Simulation summary

Calculations on trigonal Rb2CuCrCl6 (P-3m1) (↑↑↓ spin order) with ωB97X yield a calculated E_gap of 7.10 eV.